{"formula": "PdB2S4", "sg": "I4/m", "xc": "r²SCAN+rVV10", "theoretical density [g/cm³]": 3.76, "signed distance to the hull of all other phases (positive above) [meV per atom]": -4, "E_coh per atom [eV/atom]": 4.67}
{"formula": "Zr6Li3Cl11", "sg": "P-3m1", "xc": "r²SCAN", "theoretical density [g/cm³]": 3.79, "signed distance to the hull of all other phases (positive above) [meV per atom]": 144, "E_coh per atom [eV/atom]": 4.34}
{"formula": "BiBa2TlO6", "sg": "R-3", "xc": "r²SCAN", "theoretical density [g/cm³]": 8.20, "E_coh per atom [eV/atom]": 4.41}
{"formula": "BeFe3Zr3Ge2", "sg": "P-62m", "xc": "GGA-PBE", "theoretical density [g/cm³]": 7.24, "signed distance to the hull of all other phases (positive above) [meV per atom]": 39, "E_coh per atom [eV/atom]": 5.45, "density of states at the Fermi level [per eV per atom]": 0.62}
{"formula": "cubic perovskite lithium barium fluoride", "xc": "r²SCAN", "theoretical density [g/cm³]": 5.29, "signed distance to the hull of all other phases (positive above) [meV per atom]": -18, "E_coh per atom [eV/atom]": 5.05, "observed": "density = 5.2 g/cm³"}
{"formula": "Cs2TlAlH6", "sg": "Fm-3m", "xc": "r²SCAN", "theoretical density [g/cm³]": 4.85, "signed distance to the hull of all other phases (positive above) [meV per atom]": 63, "E_coh per atom [eV/atom]": 2.31}
{"formula": "VI2", "sg": "Pnnm", "xc": "r²SCAN", "theoretical density [g/cm³]": 5.30, "signed distance to the hull of all other phases (positive above) [meV per atom]": 94, "E_coh per atom [eV/atom]": 3.17, "observed": "VI2 (P-3m1): cohesive energy = 3.4 eV per atom (heats of formation); VI2 (hexagonal, P-3m1): density = 5000 kg/m³"}
{"formula": "Ge2OsI6", "sg": "C2/m", "xc": "r²SCAN+rVV10", "theoretical density [g/cm³]": 5.97, "E_coh per atom [eV/atom]": 2.96}
{"formula": "TbCsSe2", "sg": "P6_3/mmc", "xc": "GGA-PBE", "theoretical density [g/cm³]": 5.63, "signed distance to the hull of all other phases (positive above) [meV per atom]": -74}
{"formula": "V2LiNaO6", "sg": "C2/c", "xc": "r²SCAN+U", "theoretical density [g/cm³]": 3.02, "signed distance to the hull of all other phases (positive above) [meV per atom]": 6}
{"formula": "Rb3SeBr", "sg": "R-3m", "xc": "r²SCAN", "theoretical density [g/cm³]": 2.96, "signed distance to the hull of all other phases (positive above) [meV per atom]": 48, "E_coh per atom [eV/atom]": 2.72}
{"formula": "YGaGe", "sg": "P3m1", "xc": "r²SCAN", "theoretical density [g/cm³]": 6.09, "signed distance to the hull of all other phases (positive above) [meV per atom]": 5, "E_coh per atom [eV/atom]": 4.34, "density of states at the Fermi level [per eV per atom]": 0.13}
{"formula": "BeIrCe", "sg": "C2/m", "xc": "r²SCAN", "theoretical density [g/cm³]": 10.06, "signed distance to the hull of all other phases (positive above) [meV per atom]": 92, "E_coh per atom [eV/atom]": 5.52, "density of states at the Fermi level [per eV per atom]": 0.63}
{"formula": "CaCdB2O5", "sg": "Pc", "xc": "r²SCAN", "theoretical density [g/cm³]": 4.07, "signed distance to the hull of all other phases (positive above) [meV per atom]": 7, "E_coh per atom [eV/atom]": 5.86}
{"formula": "hexagonal lithium phosphide", "xc": "r²SCAN+rVV10", "theoretical density [g/cm³]": 1.48, "signed distance to the hull of all other phases (positive above) [meV per atom]": -111, "E_coh per atom [eV/atom]": 2.89, "observed": "density = 1.43 g/cm³ (hexagonal)"}
{"formula": "BFO", "sg": "Pnma", "xc": "r²SCAN+U", "theoretical density [g/cm³]": 7.70, "observed": "BiFeO3 (R3c): density = 8.4 g/cm³"}
{"formula": "Mo3InSe3", "sg": "P6_3/m", "xc": "r²SCAN", "theoretical density [g/cm³]": 6.66, "E_coh per atom [eV/atom]": 4.36}
{"formula": "Zn6Mg7", "sg": "P6/mmm", "xc": "r²SCAN", "theoretical density [g/cm³]": 3.95, "signed distance to the hull of all other phases (positive above) [meV per atom]": 59, "E_coh per atom [eV/atom]": 1.66, "density of states at the Fermi level [per eV per atom]": 0.27}
{"formula": "chalcopyrite silver aluminium selenide", "xc": "r²SCAN+D4", "theoretical density [g/cm³]": 5.00, "signed distance to the hull of all other phases (positive above) [meV per atom]": -44, "observed": "density = 5.07 g/cm³ (chalcopyrite, X-ray)"}
{"formula": "BeCN2", "sg": "Pmmn", "xc": "r²SCAN+rVV10", "theoretical density [g/cm³]": 2.28, "E_coh per atom [eV/atom]": 5.83}
{"formula": "NaCu3Mn4O12", "sg": "Im-3", "xc": "r²SCAN", "theoretical density [g/cm³]": 5.71, "E_coh per atom [eV/atom]": 4.58, "density of states at the Fermi level [per eV per atom]": 0.29}
{"formula": "Hf2SnS5", "sg": "C2/m", "case": "no spin", "xc": "GGA-PBE", "theoretical density [g/cm³]": 4.33, "E_coh per atom [eV/atom]": 5.19}
{"formula": "Mn2NiMgF8", "sg": "P2", "xc": "GGA-PBE", "theoretical density [g/cm³]": 3.89, "signed distance to the hull of all other phases (positive above) [meV per atom]": 46, "E_coh per atom [eV/atom]": 4.41}
{"formula": "AlGaEu", "sg": "P6_3/mmc", "xc": "r²SCAN", "theoretical density [g/cm³]": 5.70, "signed distance to the hull of all other phases (positive above) [meV per atom]": 32, "E_coh per atom [eV/atom]": 3.38, "density of states at the Fermi level [per eV per atom]": 0.85}